Simulation summary

According to DD-PBE0 on HSE06 geometries, a complex of a Ta atom occupying a Zr lattice site and interstitial O (Ta_Zr–O_i) in monoclinic ZrO2 in P2_1/c, No. 14 (charge 0, spin 1/2, about C1 symmetry, nucleus: Zr with 8 O at 2.08 to 2.36 Å, 2.11 Å from the atom with the most spin) (remark: this charge is never the stable one; the isotropic part is numerically unsure by about 3 MHz; the isotropic part lacks core polarization) has an isotropic hyperfine parameter a for zirconium-91 of 14.9 MHz.